{"formula": "hexagonal wurtzite ZnO(0001) surface hydroxylated with 5.6 bridge-bonded OH per nm²", "case": "reaction O-H* + SiH2Cl2 → O-SiH2Cl* + HCl (first ligand exchange), 1.08 nm² cell", "xc": "RPBE//r2SCAN+rVV10", "remark": "r2SCAN+rVV10 missed its lab check on barriers; a more strongly bound state lies off this path; the polar slab has an unscreened field; the products lie above the transition state; the saddle covers only part of the step", "activation energy with respect to the adsorbed reactant [eV]": 0.26}